Computed values

harmonic transition-state theory on RPBE//rev-vdW-DF2 predicts that Al(CH3CH(CH2)CH3)2(EtCp)(a) → Al(CH3CH(CH2)CH3)(EtCp)(a) + CH3CH(CH2)CH3(a) on aluminum/Ru-terminated RuAl(110) has a base-10 logarithm of the reactive sticking coefficient at 300 °C of -4.9.
LDA on r2SCAN+rVV10 geometries predicts that a short-circuited metal-insulator-metal stack of hexagonal wurtzite GaN(0001) with VO2-terminated SrVO3(001) on both sides (8 cation planes thick, cubic perovskite SrVO3 strained to fit the film, abrupt single-domain model) (remark: not checked against measurements; an electrode reconstructed; sensitive to spin; a band edge is near the Fermi level in r2SCAN+rVV10, so carriers may spill into the film) has an electric field across the film thickness (negative when opposing the polarisation) of -8.2 MV/cm.
HSE06 ΔSCF predicts that an O atom (bonded to 2 Si at 1.62 to 1.70 Å and 1 Hf at 2.42 Å; 2.5 Å from the defect's centre; 0.9 Å into the amorphous SiO2 from the SiO2/HfO2 interface nearest the channel's upper face) at an O vacancy (charge 0; 1.6 Å into the amorphous SiO2 from the SiO2/HfO2 interface nearest the channel's upper face) in a stack of HfO2/SiO2 bilayer on (001) silicon (remark: atoms' shifts narrowly missed their lab check; one small model of the interface) has a change in the same atom's O 1s binding energy on introducing the defect of 2.01 eV.
r2SCAN ΔSCF gives an O atom (neighbours Zn at 1.94 Å (which has 4 O), Zn at 1.98 Å (5 O), In at 2.11 Å (5 O), In at 2.21 Å (6 O)) in amorphous indium-zinc oxide (1:1 In:Zn) (defect-free, quenched sample 6) (remark: not checked against measurements; a learned potential made the glass) an O 1s core-level binding energy shift relative to the O average in the defect-free film of 0.24 eV.
TASK on r2SCAN geometries gives Al_Zn-doped MgZnO2 (Pmc21) at 12.5% site fraction, 2.6×10²¹ Al/cm³ (ordered alloy, periodic array of neutral dopants, at the undoped r2SCAN lattice, no spin-orbit coupling) (remark: not checked against measurements) a Fermi level relative to the conduction band minimum of the undoped host at the same electron concentration with a jellium background of 1.511 eV.
DFT (r2SCAN) predicts that a Zn atom (bonded to 4 O; 3.42 Å from the defect) at an O vacancy holding one H (charge -1; as H on metal; the missing O was bonded to 2 In and 2 Zn; nearest metals Zn at 1.9 Å, In at 1.9 Å, Zn at 2.1 Å, In at 2.4 Å and Zn at 2.7 Å) in amorphous indium-zinc oxide (1:3 In:Zn) (remark: such values missed their lab check; a learned potential made the glass; it may ionize in a larger cell; metals trap two of the electrons, and in HSE06 such forms are almost never as stable as charge +1) has a ⁶⁷Zn NMR quadrupolar coupling parameter C_Q of 16.7 MHz and an electric field gradient asymmetry parameter of 0.60.
HSE06-D3(BJ)//r2SCAN+rVV10 gives the reaction Si-N-H* + BCl3 → Si-N-BCl2* + HCl (next cycle's ligand exchange; following N-H* + SiCl4 → N-SiCl3* + HCl and then N-SiCl3* + NH3 → N-SiCl2(NH2)* + HCl and then N-SiCl2(NH2)* + NH3 → N-SiCl(NH2)2* + HCl and then N-SiCl(NH2)2* + NH3 → N-Si(NH2)3* + HCl; the grafted Si is bonded to one NH of the surface) on β-Si3N4(0001) with 6.0 NH2 and 6.0 NH per nm² (1.50 nm² cell) (remark: r2SCAN+rVV10 missed its lab check on barriers) an activation energy from the adsorbed state of 1.04 eV, a relative energy of the TS (separated reactants = 0) of -0.82 eV, an activation barrier for the reverse reaction, starting from the adsorbed products of 0.15 eV and an overall barrier Eb (biggest climb from any state to a downstream state, up to and including desorption) of 1.18 eV.
PBE0-D3(BJ) on r2SCAN+rVV10 geometries predicts that the reaction Si-O + CH3OH → Si-OCH3 + H-O of one molecule with one Si-O bond in amorphous SiOC (9 at.% C, no H, modeled as Si42C10O64) (at the bond with the lowest transition state found) (remark: barely checked against measurements; the glass is a bond-switching model; probably about 0.2 eV too low, to judge by coupled cluster on molecules; includes the molecule's move from another atom, where it may react more easily) has a barrier height from the molecule's lowest-energy configuration adjacent to the bond of 0.59 eV.
DD-PBE0 on HSE06 geometries predicts that a Ru_Si center in 4H-SiC (4H polytype, charge +1, spin 1/2, on the hexagonal site of Si, about C1 symmetry, nucleus: Si with 4 C at 1.88 to 1.90 Å, 3.12 Å from the atom with the most spin) (remark: sensitive to the k-mesh; the isotropic part lacks core polarization) has a ²⁹Si a_iso of -9.39 MHz and an A_dip(²⁹Si) (A∥ = A_iso + 2A_dip) of -3.90 MHz.
DFT (r2SCAN) predicts that substitutional Mn solute on the W site at a coherent (112) twin boundary in W [Im-3m, No. 229] has a magnetic moment of Mn at the site nearest the fault plane of 3.16 μB and a magnetic moment of Mn far from the fault of 3.13 μB.
LAK on r2SCAN geometries predicts that an O atom (bonded to 2 Ga and 2 Zn; 2.88 Å from the defect) at an O vacancy (charge 0; the missing O was bonded to 1 Ga and 2 Zn; nearest metals Zn at 1.6 Å, Zn at 1.6 Å, Ga at 1.6 Å, Zn at 3.2 Å and Zn at 3.4 Å) in amorphous gallium-zinc oxide (1:5 Ga:Zn) (remark: such values missed their lab check; a learned potential made the glass; the sign means little, as η is near 1) has an oxygen-17 quadrupolar coupling C_Q of 3.66 MHz.
harmonic transition-state theory on RPBE//rev-vdW-DF2 predicts that the Si2H6* → SiH3SiH2* + H* step on PtSi(011) with Si termination, axes b < a < c, and 6.3 Cl per nm² preadsorbed (1.58 nm² cell) (remark: the reactant is unbound in this method, so this means little) has a log10(k1/s⁻¹), forward step, T = 200 °C of -2.0, a log10(k1/s⁻¹), forward step, T = 300 °C of 0.2 and a log10(k1/s⁻¹), forward step, T = 400 °C of 1.8.
r2SCAN molecular dynamics gives the recoil ejection of Mg from the surface of (100) face of MgO with no adsorbed species (kick 50° from the outward normal at a random open azimuth to the Mg atom, which has 5 Mg-O bonds to the surface and lies 0.04 Å below the highest atom, 1.41 nm² cell at 0 K) (remark: not checked against measurements; it probably has to squeeze past another atom; from the kinematics of one elastic head-on hit from behind, so not a sputtering threshold) a lowest helium ion kinetic energy that can impart the threshold recoil of 36.5 eV, a lowest neon ion kinetic energy that can impart the threshold recoil of 17.9 eV, a lowest argon ion kinetic energy that can impart the threshold recoil of 18.9 eV, a lowest krypton ion kinetic energy that can impart the threshold recoil of 25.4 eV, a lowest xenon ion kinetic energy that can impart the threshold recoil of 33.6 eV and a knock-on threshold (incident electron energy) of 169 keV.
RPBE//rev-vdW-DF2 gives the reaction Ru(chd)(CO)3* → Ru(cyclo[CH2CHCHCHCHCH])(CO)3* + H* on Ru(10-15) precovered with 11.8 H per nm² (1.69 nm² cell, chd: 1,3-cyclohexadiene) an ETS relative to the gas-phase reactant of 1.61 eV.
DFT-LDA gives Hf0.5Zr0.5O2 (polar orthorhombic Pca2₁) doped with Sr on 3.12% of the cation sublattice and charge-balanced by vacancies on 1.56% of O sites ((001) film at -2% biaxial strain, one quasi-random Zr16Hf15SrO63 cell, lowest unconstrained path found for polarization reversal in 32 formula units) (remark: not checked against measurements) a barrier height for polarization switching of 30.1 meV per formula unit.
r2SCAN ΔSCF gives an O atom (neighbours Ga at 1.81 Å (which has 4 O), Zn at 1.99 Å (4 O), In at 2.26 Å (5 O); 2.53 Å from the defect) at an O vacancy holding two H (charge 0; as two H on metals; the missing O was bonded to 1 In, 1 Ga and 1 Zn; nearest metals Zn at 2.1 Å, Ga at 2.2 Å, In at 2.6 Å, Ga at 2.8 Å and Zn at 3.1 Å) in amorphous 1:4:1 indium-gallium-zinc oxide (remark: not checked against measurements; a learned potential made the glass) an O 1s core-level binding energy shift relative to the O average in the defect-free film of -0.73 eV.
one-shot HSE06 on r2SCAN+rVV10 orbitals and geometries gives a freestanding (011)-oriented Hf0.5Zr0.5O2 thin film 8 cation layers thick, cut from the ferroelectric orthorhombic Pca2_1 phase (polar axis c, Hf and Zr in alternate planes, with 3 HF taken up on each face per 37 Å² cell) (remark: not checked against measurements; includes the effect of the field from its faces' net charge; the bare film is only metastable) an E_ads per HF on the clean slab (negative if exothermic) of -1.832 eV.
DD-PBE0 on HSE06 geometries gives an Os_Si center in α-quartz SiO2 [P3221, No. 154] (charge +2, spin 1, about C2 symmetry, nucleus: Os with 4 O at 1.77 to 1.78 Å, part of the defect and with the most spin) (remark: transition-metal guests' couplings missed their lab check; the ground state is unsure; much of the isotropic part may be the PAW potential's error; the PAW potential made test molecules' isotropic parts too large; the orbital term is left out, and may be large; the isotropic part lacks core polarization) an isotropic hyperfine interaction constant for the osmium-189 nucleus of -409 MHz.
hybrid DFT (HSE06) gives an In dangling bond (backed by two P and one O) with Si in place of the In near the interface of Al2O3 on In-terminated InP(001) (0.3 Å into the InP from interface 2, the lower cation-terminated (001) face of InP against Al2O3) (remark: one site in one model) a M_tot (spin) for charge state 0 of 0.00 μB, a minimum bond length at the Si atom (Si–P bond), charge state 0 of 2.264 Å and a q_IAO(Si), charge state 0 of 0.33 e.
r2SCAN on HSE06 geometries predicts that N on O's site next to N on O's site in hexagonal La2O3 [P-3m1] (charge +2, spin 1, on the O site with 6 La at a mean 2.73 Å and the O site with 4 La at a mean 2.39 Å, about Cs symmetry, nucleus: O with 6 La at 2.61 to 2.88 Å, 4.11 Å from the atom with the most spin, mean of 2 alike) has an e²qQ/h for ¹⁷O of 0.54 MHz and a spin density integrated over the atom's Voronoi cell of 0.009 electrons.
r2SCAN molecular dynamics predicts that the recoil ejection of F from the surface of clean Al(110) surface after addition of 2.2 F/nm² (kick along the outward normal to the F atom, which has 1 F-Al bond to the surface and is outermost, 0.90 nm² cell at 0 K, one trajectory after a recoil of 7.01 eV) has a PE gain (t = 6.65 fs) of 1.45 eV, a PE gain (t = 14.4 fs) of 2.91 eV, a PE gain (t = 21.99 fs) of 3.74 eV, a PE gain (t = 32.55 fs) of 4.42 eV, a PE gain (t = 44.51 fs) of 4.88 eV and a PE gain (t = 55.23 fs) of 5.16 eV.
r2SCAN on r2SCAN+rVV10 geometries gives a surface Zn atom (bonded to 3 O, and to N of the adsorbate; 1.1 Å below the adsorbate-free surface's top heavy atom) beside the adsorbed product of the step O-H* + Ga(NMe2)3 → O-Ga(NMe2)2* + HNMe2 on (0001)-oriented wurtzite-phase ZnO, surface-hydroxylated to 5.6 bridging OH groups/nm² (coverage 0.92 per nm²) (remark: the slab has an unscreened polarization field; the product may have lower forms; less sure, as electrons probably drifted into a level that the hole pulls down) an atoms-in-molecules (AIM) charge on Zn with the core vacancy present and its charge counted of 1.81 e.
hybrid DFT (HSE06) gives interstitial S in HfSiO4 [I41/amd] (in the lowest form on its migration path) (remark: not checked against measurements) an algebraically smallest eigenvalue of Pij, the elastic dipole tensor, in the +2 charge state with EF at the valence-band edge (positive if the crystal expands) of 3.8 eV, a middle eigenvalue of the elastic dipole tensor, charge state +2, EF at the valence band maximum (positive for lattice expansion) of 17.9 eV and a P1 in the +2 charge state for EF = Ev (elastic dipole principal values ordered P1 ≥ P2 ≥ P3, positive for dilatation of the crystal) of 31.6 eV.
PBE0-D3(BJ)/SMD//B3LYP-D4 with 12 explicit outer waters gives the reaction [Fe(H2O)6]³⁺ + C7H4O3²⁻ ⇌ [Fe(C7H4O3)(H2O)4]⁺ + 2 H2O in aqueous solution (ligand, in any protonation state: salicylate) (remark: the same calculation in ωB97M-V/SMD missed its lab check; the method's mean absolute error on like measurements is 3.3 log units) a common logarithm of the equilibrium binding constant at 25 °C of 19.0.
rev-vdW-DF2 predicts that Mo(CH2CHCH2)Cp(CO)2 adsorbed on Mo(321) precovered with 1.8 CH2CHCH2 per nm² (1.67 nm² cell) (remark: the layer rearranges into a higher form than its reference, and a lower one may exist; an adsorbate's ring lies on the surface, and has nearly left its metal; the search may have missed a lower arrangement of the layer) has a net Bader charge of the adsorbate of -3.17 e, a ΔΦ (after minus before adsorption) of -0.23 eV and a highest harmonic wavenumber of the adsorbate of 3145 cm-1.
DD-r2SCAN predicts that an Al_Zn center in zinc-blende ZnSe [F-43m, No. 216] (in its lowest form at each charge) (remark: not checked against measurements) has a one third of the trace of the isotropic elastic dipole tensor, Tr(P)/3, in the +1 charge state with the Fermi energy at the valence-band edge (positive if the defect expands the lattice) of 1.5 eV.
DFT (r2SCAN) predicts that vanadium substituting for Si in NiSi [Pnma, No. 62] (rich limits set by the pure elements or spontaneous vacancies, ignoring other compounds) (remark: not checked against measurements) has a V impurity formation energy in the Ni-rich limit, referenced to bulk V of 0.52 eV and a V impurity formation energy in the Si-rich limit, referenced to bulk V of 1.47 eV.
DFT (r2SCAN) predicts that an O atom (bonded to 4 In; 2.32 Å from the defect) at an O vacancy (charge +2; the missing O was bonded to 4 In; nearest metals In at 2.2 Å, In at 2.4 Å, In at 2.6 Å, In at 2.7 Å and In at 3.5 Å) in amorphous indium-gallium oxide (2:1 In:Ga) (remark: not checked against measurements; a learned potential made the glass; without the cell's charged background, about 0.2 eV higher per unit of positive charge; with the core hole its sign may differ) has a ΔEB(O 1s, initial state) with respect to the pristine-film O average of 0.50 eV and an O 1s binding energy shift in the initial-state approximation, relative to the same atom without the defect of 0.73 eV.
RPBE on rescaled r2SCAN geometries gives an isolated 0.85 nm thick (11-20) slab of Al3Ir [P63/mmc, No. 194] (4 atomic layers) (remark: not checked against measurements) an energy per atom relative to the bulk crystal at 0 K of 0.261 eV per atom and an excess energy per unit nominal surface area at 0 K of 1.14 J m-2.
DFT (r2SCAN) predicts that CoSi2 [Fm-3m, No. 225] (fluorite-type structure, in shear on (110) along [001], other stresses relaxed) (remark: the structure may change to another form before the highest stress; past the first instability in r2SCAN) has an energy increase ΔE relative to the unsheared crystal at 28% shear strain of 217.5 meV per atom, an energy increase ΔE relative to the unsheared crystal at 31.5% shear strain of 278.4 meV per atom, an energy increase ΔE relative to the unsheared crystal at 35% shear strain of 348.2 meV per atom, an energy increase ΔE relative to the unsheared crystal at 38.5% shear strain of 425.5 meV per atom and an energy increase ΔE relative to the unsheared crystal at 42% shear strain of 439.4 meV per atom.
ωB97X-D3(BJ) predicts that the homogeneous gas-phase protolytic reaction between GeH3F and HF producing GeH2F2 and H2 has a change in entropy from reactants to products at 298 K and 1 bar of -17.7 J/(mol K) and a zero-point energy correction to the reaction enthalpy of -11.0 kJ mol⁻¹.
rev-vdW-DF2 gives AsH3/Cu(100), clean surface (coverage 0.99 per nm², intact) (remark: the same calculation in r2SCAN+rVV10 missed its lab check) a ΔE_ads (negative means binding) of -0.63 eV.